First-principles data

r2SCAN+rVV10 predicts that CuZn4As3 (space group Cm) has an elastic shear modulus of 28 GPa and a Young's modulus of 73 GPa. r2SCAN+U, with Eu²⁺ and U = 5 eV predicts that europous carbonate (EuCO₃) (space group No. 160) has a r2SCAN+U band gap including 4f electrons of 2.84 eV. r2SCAN+rVV10 gives ZrCuCl₆ (space group No. 5) a max. atomic moment of 0.58 Bohr magnetons, a saturation magnetisation μ_0M_s of 0.00 T and a lowest energy among non-FM spin configurations, referenced to FM of -2 meV per magnetic atom. DFT-HSE06 predicts that CaFrI₃ (space group No. 63) has a theoretical direct band gap of 4.60 eV. DFT-PBE predicts that Mn₂Br₃Cl (space group No. 164) has a max. atomic moment of 4.32 Bohr magnetons, a saturation magnetisation μ_0M_s of 0.37 T and a lowest energy among non-FM spin configurations, referenced to FM of -63 meV per magnetic atom. Experimentally, ThS2 (Pnma) has a formation enthalpy of -626 kJ/mol (298.15 K). DFT-r2SCAN gives thorium disulphide (ThS₂) (space group No. 189) a ΔHf of -2.29 eV per atom. r2SCAN+rVV10 predicts that Ir₂CaO₄ (space group No. 10) has a magnetic moment of 0.00 μ_B/atom. DFT-HSE06 gives Cd₂AgTlSe₄ (space group No. 31) a theoretical E_gap of 0.75 eV. DFT-r2SCAN predicts that BaCrHO2 (space group P4/mmm) has an elastic shear modulus of 95.8 GPa and a Young's modulus of 232 GPa. r2SCAN+rVV10 gives Sr₂Zn₂O₇B₂ (space group No. 149) a mean atomic volume of 13.3 A^3/atom. DFT-PBE gives VAgCs₂Te₄ (space group No. 70) a ΔHf of -0.63 eV per atom. DFT-r2SCAN predicts that CaAg2GeS4 (space group I222) has a mean atomic volume of 21.9 A^3/atom.